We ran DFT-r2SCAN on K5PdAgO2 (P4/mmm) (+2% uniaxial strain along [001]) and found that its volume is 29.4 Å³/atom.
We ran PET-OMat-S (machine-learned potential) on Zn2Hg4SnCdTe8 (Cm) and found that its bulk modulus is 23 GPa.
We ran DFT-PBEsol on Pd3Se4 (Fd-3m) and found that its volume is 20.4 Å³/atom.
We ran DFT-PBEsol on FeSc2C2 (C2/m) and found that its volume is 12.7 Å³/atom.
When MgGeIn2O5 (P3m1) is calculated with RPA@r2SCAN, the formation energy is -1.65 eV/atom.
When Al7P4Sb3 (R3) is calculated with DFT-PBEsol, the calculated smallest direct gap is 1.508 eV.
When CdSr3Sb2O9 (P-3m1) is calculated with DFT-r2SCAN, the formation energy is -2.29 eV/atom.
When Si6H16O4P2 (P-1) is calculated with SevenNet-0+D3(BJ) (machine-learned potential) (remark: doubtful: it relaxed to a cell whose proportions differ from the given one's by over 8%), the bulk modulus is 9 GPa.
When ordered Hf0.5Zr0.5Ta3Ge2 (Amm2) is calculated with DFT-HSE06, the calculated band gap is 0.00 eV.
We ran PET-OMat-S (machine-learned potential) on Ga4InN2As3 (Imm2) and found that its bulk modulus is 82 GPa.
We ran DFT-HSE06 on ordered Sn0.375Ge0.3125Si0.3125 (P3m1) ((0001) biaxial strain, ε∥ = +2%, ε⊥ = 0) and found that its calculated band gap is 0.00 eV.
When Hf3Zr3PtLi (R3) is calculated with DFT-r2SCAN, the density is 10.28 g/cm³, the mean distance to the nearest neighbour is 2.753 Å, the lattice constant a is 7.686 Å, the lattice constant c is 9.578 Å and the mean distance from the Li site to its 12 nearest neighbours is 3.072 Å.